Simulation summary

Crystal; Symmetry; Case; Functional; Result
orthorhombic InMgCa; Pnma; -; DFT-HSE06; density of states within about 0.4 eV of the Fermi level 0.501 states/eV per atom
FeCo2NiB4; Pm; Cr substituting for Fe, 1 in 4; DFT-r2SCAN; density of states within about 0.4 eV of the Fermi level 0.415 states/eV per atom
orthorhombic CoCrNb; Amm2; neutral Nb on the Co site (next to 4 Co, 2 Cr and 6 Nb), 36-site supercell; DFT-r2SCAN; density of states within about 0.4 eV of the Fermi level 1.135 states/eV per atom
CsCl-type CoSi; Pm-3m; W substituting for Co, 1 in 16; r2SCAN+rVV10; "density of states within about 0.4 eV of the Fermi level 0.293 states/eV per atom; spin polarisation near the Fermi level -18.43 %; net spin moment of the cell 12.67 μB; largest spin moment on one atom 0.993 μB"
tetragonal Ni3Mg; P-4m2; Pd at the Ni position (12-fold site), Pd doping level: 11.1%; DFT-r2SCAN; density of states within about 0.4 eV of the Fermi level 1.056 states/eV per atom
TaRhNi2; Amm2; neutral C interstitial, 32-atom cell; DFT-PBEsol; density of states within about 0.4 eV of the Fermi level 0.526 states/eV per atom
triclinic SnSi5C2Ge4; P1; neutral Si monovacancy (site 3 of 5), 24-site supercell; DFT-HSE06; density of states within about 0.4 eV of the Fermi level 0.118 states/eV per atom
rhombohedral Mo7Ti; R-3m; -; SG4; density of states within about 0.4 eV of the Fermi level 0.542 states/eV per atom
HfPtSe2Te2; P-3m1; S substituting for Te, 1 in 8; DFT-HSE06; density of states within about 0.4 eV of the Fermi level 0.094 states/eV per atom
rhombohedral Ti3Zr2C5; R-3m; -; HSE03; density of states within about 0.4 eV of the Fermi level 0.117 states/eV per atom
triclinic V3NbS12; P1; -; rev-vdW-DF2; "density of states within about 0.4 eV of the Fermi level 0.375 states/eV per atom; spin polarisation near the Fermi level 8.61 %; largest spin moment on one atom 0.570 μB"
trigonal Zn3Cu2MgO6; P31m; -; r2SCAN+D3(BJ); "density of states within about 0.4 eV of the Fermi level 0.329 states/eV per atom; spin polarisation near the Fermi level -81.19 %; largest spin moment on one atom 0.648 μB"
tetragonal AlIr2TiY; I-4m2; neutral Y monovacancy, 25-site supercell; DFT-PBEsol; density of states within about 0.4 eV of the Fermi level 0.667 states/eV per atom
HfNb5B4; P4/m; -; DFT (LDA); density of states within about 0.4 eV of the Fermi level 0.426 states/eV per atom
filled skutterudite LaRu4As12; Im-3; -; DFT-PBEsol; density of states within about 0.4 eV of the Fermi level 0.414 states/eV per atom
PtPdNi2Si2; P4mm; neutral Pd-on-Si antisite (next to 4 Ni, 4 Pd and 1 Pt), 24-atom cell; TASK; density of states within about 0.4 eV of the Fermi level 0.446 states/eV per atom
rhombohedral AlPtCaBa; R3m; La at the Ba position, 1-in-7 replacement; HSEsol; density of states within about 0.4 eV of the Fermi level 0.722 states/eV per atom
tetragonal PdRh2Ti; P4/mmm; -; DFT-r2SCAN; density of states within about 0.4 eV of the Fermi level 0.791 states/eV per atom
La14InSn; P4/mmm; -; TM; density of states within about 0.4 eV of the Fermi level 1.368 states/eV per atom
Ir3InAl2; P4/mmm; neutral Ir vacancy (8-fold site), 24-atom cell; r2SCAN-L; density of states within about 0.4 eV of the Fermi level 0.279 states/eV per atom
cubic AlNiPdRh; F-43m; Zn at the Ni position, 1-in-8 replacement; AM05; "density of states within about 0.4 eV of the Fermi level 1.111 states/eV per atom; spin polarisation near the Fermi level -38.91 %; largest spin moment on one atom 0.552 μB"
monoclinic SnIn3Cu8; Cm; neutral N interstitial defect, 36-site supercell; DFT-PBEsol; density of states within about 0.4 eV of the Fermi level 0.263 states/eV per atom
Heusler AlCo2Ti; Fm-3m; Pt at the Co position, 1-in-16 replacement; DFT-PBEsol; "density of states within about 0.4 eV of the Fermi level 0.567 states/eV per atom; spin polarisation near the Fermi level 36.22 %; net spin moment of the cell 8.794 μB; largest spin moment on one atom 0.750 μB"
monoclinic HfSc2Ca3As6; C2/m; neutral Sc monovacancy, 36-site supercell; r2SCAN+rVV10; density of states within about 0.4 eV of the Fermi level 0.156 states/eV per atom
tetragonal Rh2CaGeP; I4mm; neutral Ca monovacancy, 25-site supercell; DFT-HSE06; density of states within about 0.4 eV of the Fermi level 0.305 states/eV per atom
trigonal TiHfSe2Te2; P-3m1; neutral Se on the Te site, 54-site supercell; DFT (LDA); density of states within about 0.4 eV of the Fermi level 0.511 states/eV per atom
Fe3PtPdNi7; Pmm2; neutral Pt vacancy, 48-atom cell; BEEF-vdW; "density of states within about 0.4 eV of the Fermi level 0.901 states/eV per atom; spin polarisation near the Fermi level -62.98 %; net spin moment of the cell 56.12 μB; largest spin moment on one atom 3.032 μB"
monoclinic HgSn5Se6; C2/m; -; DFT-PBEsol; "density of states within about 0.4 eV of the Fermi level 0.285 states/eV per atom; shear modulus (Hill average) 18.05 GPa; Young's modulus (Hill average) 48.99 GPa; Poisson's ratio (Hill average) 0.357; longitudinal speed of sound in a polycrystal 3.448 km/s; transverse speed of sound in a polycrystal 1.626 km/s"
monoclinic Al3Cu7Ca2; P2/m; -; vdW-DF-cx; density of states within about 0.4 eV of the Fermi level 0.437 states/eV per atom
Ca5Mg; P-62m; neutral Ca-on-Mg antisite, 36-atom cell; DFT-r2SCAN; density of states within about 0.4 eV of the Fermi level 1.083 states/eV per atom
cubic ZnRhRuV; F-43m; -; HSEsol; density of states within about 0.4 eV of the Fermi level 0.248 states/eV per atom
tetragonal AlCuRh14; P4/mmm; neutral Cu on the Rh site (site 2 of 5), 32-site supercell; DFT-HSE06; density of states within about 0.4 eV of the Fermi level 0.836 states/eV per atom